First-principles data

| Crystal | Symmetry | System | Theory | Lowest optical phonon at the zone centre (negative if imaginary) [cm⁻¹] |
|---|---|---|---|---|
| C10H6O6 | C2/c | under 0.5 GPa | rVV10 | 57.89 |
| γ-Cu9In4 | - | under 5 GPa | PET-OMAD-S (machine-learned potential) | 29.43 |
| hexagonal diamond silicon | P63/mmc | - | DFT (PBEsol) | 94.05 |
| FePtBi6 | C2/m | - | PET-OMat-S (machine-learned potential) | 37.66 |
| PdSiS | Pca21 | - | PET-OMat-S (machine-learned potential) | 119.0 |
| Na2SrSnSe4 | I-42m | - | PET-MAD-S 1.6 (machine-learned potential) | 32.64 |
| Ce5P4S | Immm | - | PET-OMat-S (machine-learned potential) | 68.71 |
| ScPt7 | Fm-3m | - | PET-OMAD-S (machine-learned potential) | 91.69 |
| MoIr2Co | Ama2 | - | PET-OMat-S (machine-learned potential) | 94.06 |
| C42F28 | P-1 | - | rVV10 | 27.53 |
| C12H12O4 | C2/m | - | rVV10 | 33.81 |
| BeCd3S2Se2 | R3m | - | PET-MAD-S 1.6+D3(BJ) (machine-learned potential) | 28.42 |
| B4NP2As | P3m1 | - | PET-MAD-S 1.6 (machine-learned potential) | 124.8 |
| IrTeBr | P3m1 | - | vdW-DF2 | 91.84 |
| Ca4Hf3O10 | I4/mmm | - | SevenNet-0 (machine-learned potential) | -140.3 |
| V3C2 | Cmcm | - | r2SCAN meta-GGA | 188.9 |